{"formula": "amorphous Ga-Zn mixed oxide with a molar Ga-to-Zn ratio of 5:1", "case": "metal with a share of the trapped electrons at interstitial H (charge -1; with two electrons trapped on metals)", "xc": "LAK on r2SCAN geometries", "remark": "such values missed their lab check; a learned potential made the glass; some sites may ionize in a larger cell; some sites aren't minima in HSE06; most sites include a lasting rearrangement of the glass", "size of the quadrupole coupling C_Q of ⁷¹Ga (mean over 57 sites where that is Ga) [MHz]": 28.4, "size of the quadrupole coupling C_Q of ⁷¹Ga (lowest of 57 sites where that is Ga) [MHz]": 16.2, "size of the quadrupole coupling C_Q of ⁷¹Ga (highest of 57 sites where that is Ga) [MHz]": 42.7, "scatter (1σ) of the size of the quadrupole coupling C_Q of ⁷¹Ga (over 57 sites where that is Ga) [MHz]": 5.8, "size of the quadrupole coupling C_Q of ⁷¹Ga (mean over the 49 sites where it's bonded to 3 O) [MHz]": 28.3, "size of the quadrupole coupling C_Q of ⁷¹Ga (mean over the 8 sites where it's bonded to 4 O) [MHz]": 28.9}
{"formula": "amorphous In-Ga mixed oxide with a molar In-to-Ga ratio of 1:1", "case": "nearest metal to an H on metal at an O vacancy holding one H (charge -1; with two electrons trapped on metals)", "xc": "HSE06 on r2SCAN geometries", "remark": "such values missed their lab check; a learned potential made the glass; some sites may ionize in a larger cell; some sites aren't minima in HSE06; some sites include a lasting rearrangement of the glass; most sites are probably less stable than at charge +1", "size of the quadrupole coupling C_Q of ⁷¹Ga (mean over 18 sites where that is Ga) [MHz]": 20.5, "size of the quadrupole coupling C_Q of ⁷¹Ga (lowest of 18 sites where that is Ga) [MHz]": 8.9, "size of the quadrupole coupling C_Q of ⁷¹Ga (highest of 18 sites where that is Ga) [MHz]": 34.5, "scatter (1σ) of the size of the quadrupole coupling C_Q of ⁷¹Ga (over 18 sites where that is Ga) [MHz]": 8.0, "size of the quadrupole coupling C_Q of ⁷¹Ga (mean over the 14 sites where it's bonded to 3 O and 1 H) [MHz]": 21.4, "size of the quadrupole coupling C_Q of ⁷¹Ga (mean over the 4 sites where it's bonded to 4 O and 1 H) [MHz]": 17.4}
{"formula": "amorphous Ga₂O₃", "case": "nearest metal to an H on metal at interstitial H (charge -1)", "xc": "LAK on r2SCAN geometries", "remark": "such values missed their lab check; a learned potential made the glass; some sites aren't minima in HSE06; some sites include a lasting rearrangement of the glass; most sites probably have a lower form", "size of the quadrupole coupling C_Q of ⁷¹Ga (mean over the 3 sites where it's bonded to 5 O and 1 H) [MHz]": 22.7}
{"formula": "amorphous In-Ga-Zn-O (In:Ga:Zn = 5:1:3)", "case": "metal with a share of the trapped electrons at an O vacancy (charge 0)", "xc": "HSE06 on r2SCAN geometries", "remark": "such values missed their lab check; a learned potential made the glass", "size of the quadrupole coupling C_Q of ⁷¹Ga (mean over 5 sites where that is Ga) [MHz]": 18.3, "size of the quadrupole coupling C_Q of ⁷¹Ga (lowest of 5 sites where that is Ga) [MHz]": 13.3, "size of the quadrupole coupling C_Q of ⁷¹Ga (highest of 5 sites where that is Ga) [MHz]": 28.0, "scatter (1σ) of the size of the quadrupole coupling C_Q of ⁷¹Ga (over 5 sites where that is Ga) [MHz]": 5.8}
{"formula": "InGaZnO₄ (amorphous, quench rate = 3 K/ps)", "case": "nearest metal to an H on metal at an O vacancy holding one H (charge +1)", "xc": "HSE06 on r2SCAN geometries", "remark": "such values missed their lab check; a learned potential made the glass; some sites include a lasting rearrangement of the glass", "size of the quadrupole coupling C_Q of ⁷¹Ga (highest of 10 sites where that is Ga) [MHz]": 22.9, "scatter (1σ) of the size of the quadrupole coupling C_Q of ⁷¹Ga (over 10 sites where that is Ga) [MHz]": 3.9}